First-principles data

## KLaHfTiO<sub>6</sub> (#216), under 2 GPa pressure
DFT-r2SCAN results
average volume per atom: 12.7 Å³ per atom

## WReS3Se (P3m1)
PBE+D3(BJ) results
average volume per atom: 17.6 Å³ per atom